Calculated properties

FeLu2KS6 (space group R-3, #148) / DFT (r2SCAN) / net moment 0.29 μB/atom
Cu2BeGeTe2Se2 (space group C2, #5) / PBEsol+D3(BJ) (remark: doubtful: it includes the strain energy of another functional's geometry) / energy of mixing from BeCu2GeTe4 and BeCu2GeSe4 in the I-4 structure 23.80 meV/atom